Computed values

Ba<sub>2</sub>ZrPbO<sub>6</sub> (space group P4/mmm, tetragonal)
functional: PW91
theoretical band gap E<sub>g</sub>: 0.00 eV

B27 TiSi (001), d<sub>slab</sub> = 9.9 Å
functional: DFT (PBE)
theoretical band gap E<sub>g</sub>: 0.00 eV
experiment: bulk TiSi (Pnma): band gap 0 eV (metallic, no gap)

AuCu (100) (space group Pmmn, orthorhombic), d<sub>slab</sub> = 7.0 Å
functional: DFT (PBE)
theoretical band gap E<sub>g</sub>: 0.00 eV

MoAsF (space group R3m, rhombohedral), sheet, 1 monolayer
functional: HSE03
theoretical band gap E<sub>g</sub>: 1.73 eV